DFT (r2SCAN) run on GeBiSbTe4, As substituting for Te (next to 3 Bi and 3 Sb) in a sheet, 25% As (remark: doubtful) finished: net spin magnetisation per cell = 0.131 μ_B, largest on-site spin moment = 0.022 μ_B
LAK run on Al4GaInN6 [P3m1, No. 156], V_N[0] center (site 1 of 6), 36-atom cell (remark: doubtful) finished: net spin magnetisation per cell = 1 μ_B
DFT (PBEsol) run on Ta2K4Sb2O11N [P4mm, No. 99], middle pair finished: net spin magnetisation per cell = 2 μ_B, largest on-site spin moment = 1.114 μ_B
DFT (PBE) run on ordered Cd0.5Zn0.5O [Cm, No. 8], V_Zn[0] center, under +3% of biaxial strain in the (10-10) plane (on the ordered crystal's own axes), 36-atom cell (remark: doubtful: the moment doesn't fit the electron count, so bands are partly filled on this k-mesh) finished: net spin magnetisation per cell = 1.78 μ_B, largest on-site spin moment = 0.232 μ_B
r²SCAN+D3(BJ) run on MgLiP [P-62m], Te substituting for P (next to 3 Li and 6 Mg), 11.1% Te (remark: doubtful) finished: net spin magnetisation per cell = 0.333 μ_B, largest on-site spin moment = 0.008 μ_B
DFT (PBE) run on double perovskite WNiSr2O6 [I4/m, No. 87], F_O center (6-fold site), 1 in 18 (remark: doubtful) finished: net spin magnetisation per cell = 5 μ_B, largest on-site spin moment = 1.420 μ_B
DFT (PBEsol) run on WCu2S4, As_S center in a sheet, 6.25% As finished: net spin magnetisation per cell = 1 μ_B, largest on-site spin moment = 0.207 μ_B
DFT (PBE) run on HfTiO4 [P21/m], neutral F interstitial, 24-atom cell finished: net spin magnetisation per cell = 1.001 μ_B, largest on-site spin moment = 0.124 μ_B
DFT (PBE) run on quartz (SiO2) [P3121, No. 152], N_O center, 1 in 18 finished: net spin magnetisation per cell = 1 μ_B
DFT (PBE) run on NbTaO5 [Pm, No. 6], V_O[0] center (site 1 of 5), 28-atom cell (remark: doubtful: the moment doesn't fit the electron count, so bands are partly filled on this k-mesh) finished: net spin magnetisation per cell = 1.257 μ_B, largest on-site spin moment = 0.419 μ_B
DFT (PBEsol) run on ordered Hf0.25Zr0.25Ti0.5O2 [C222, No. 21], V_Ti[0] center, 36-atom cell finished: net spin magnetisation per cell = 2 μ_B
DFT (PBEsol) run on AuLa4LiO8 [Cmmm, No. 65], H_i[0] center, 28-atom cell finished: net spin magnetisation per cell = 1 μ_B, largest on-site spin moment = 0.410 μ_B
DFT (PBE) run on rutile-type MnF2, Li_i[0] center, 24-atom cell (remark: doubtful) finished: net spin magnetisation per cell = 0.004 μ_B, largest on-site spin moment = 4.471 μ_B
DFT (PBEsol) run on ordered In0.5Al0.5As0.375Sb0.625 [Cm, No. 8], As_Al[0] center (next to 4 Sb), 48-atom cell (remark: doubtful) finished: net spin magnetisation per cell = 0.264 μ_B, largest on-site spin moment = 0.018 μ_B
DFT-LDA run on ordered Ga0.5Al1.5NP [Pm, No. 6], Se_P center (next to 2 Al and 2 Ga), 1 in 8 (remark: doubtful) finished: net spin magnetisation per cell = 0.000 μ_B, largest on-site spin moment = 0.000 μ_B
optB88-vdW run on ordered In0.5Al1.5O3 [R3, No. 146], Hg_Al center (site 2 of 3), 1 in 12 (remark: doubtful: a missing or small moment may come from starting with too little spin, or none) finished: net spin magnetisation per cell = 0.000 μ_B, largest on-site spin moment = 0.000 μ_B
PBE+U run on cubic TiSrO3 [Pm-3m, No. 221], H_i[0] center, 40-atom cell finished: net spin magnetisation per cell = 1 μ_B, largest on-site spin moment = 0.319 μ_B
DFT (PBEsol) run on ordered In0.25Ga0.25Al0.5N [Pm, No. 6], Mg_Ga center, 1 in 4 (remark: doubtful) finished: net spin magnetisation per cell = 0.309 μ_B, largest on-site spin moment = 0.044 μ_B
PW91 run on Si7Ge [P-43m], P substituting for Ge, 1 in 4 (remark: doubtful) finished: net spin magnetisation per cell = 0.001 μ_B, largest on-site spin moment = 0.000 μ_B
DFT (PBE) run on CuAlCr4S8 [F-43m], neutral S vacancy (next to 1 Al and 3 Cr), 28-atom cell finished: net spin magnetisation per cell = 24 μ_B, largest on-site spin moment = 2.811 μ_B
revPBE run on In2Al3P4As [Cm], Hf substituting for In, 1 in 6 (remark: doubtful: the moment doesn't fit the electron count, so bands are partly filled on this k-mesh) finished: net spin magnetisation per cell = 0.667 μ_B, largest on-site spin moment = 0.251 μ_B
DFT (PBE) run on NaNCO [R3m, No. 160], V_Na[0] center, 52-atom cell finished: net spin magnetisation per cell = 1 μ_B, largest on-site spin moment = 0.035 μ_B
DFT (PBEsol) run on w-boron nitride, boron-site zinc, substitution level 1/24 (remark: doubtful) finished: net spin magnetisation per cell = 0.333 μ_B, largest on-site spin moment = 0.053 μ_B
LDA+U run on O3-CoNaO2 [R-3m, No. 166], V_Co[0] center, 28-atom cell finished: net spin magnetisation per cell = 3 μ_B, largest on-site spin moment = 0.347 μ_B
MS2 run on willemite-II Si3N4, Ga_Si center, 1 in 12 finished: net spin magnetisation per cell = 1 μ_B, largest on-site spin moment = 0.079 μ_B
DFT (PBE) run on Cu2CdTiS4 [I-42m], neutral Ti interstitial, 32-atom cell (remark: doubtful: the moment doesn't fit the electron count, so bands are partly filled on this k-mesh) finished: net spin magnetisation per cell = 1.706 μ_B, largest on-site spin moment = 0.569 μ_B
DFT (r2SCAN) run on WK2O4 [C2/m, No. 12], V_W[0] center, 28-atom cell finished: net spin magnetisation per cell = 6 μ_B, largest on-site spin moment = 1.435 μ_B
DFT (PBEsol) run on Ga3PAsSb [Imm2], Pb substituting for Ga (next to 2 P and 2 Sb), 6.67% Pb (remark: doubtful) finished: net spin magnetisation per cell = 0.210 μ_B, largest on-site spin moment = 0.021 μ_B
DFT-LDA run on Na2LiF3 [P-3m1], Mn substituting for Li, 1 in 4 (remark: doubtful: the moment doesn't fit the electron count, so bands are partly filled on this k-mesh) finished: net spin magnetisation per cell = 4.427 μ_B, largest on-site spin moment = 4.047 μ_B
PW91 run on Ga3BAs4 [P-43m], neutral H interstitial, 32-atom cell finished: net spin magnetisation per cell = 0.985 μ_B, largest on-site spin moment = 0.260 μ_B
DFT-LDA run on α-Ga2O3, V_Ga[0] center, 40-atom cell finished: net spin magnetisation per cell = 3 μ_B, largest on-site spin moment = 0.329 μ_B
PBE+D2 run on Zn2SiO4 [I-42d], neutral Zn vacancy, 28-atom cell finished: net spin magnetisation per cell = 2 μ_B, largest on-site spin moment = 0.192 μ_B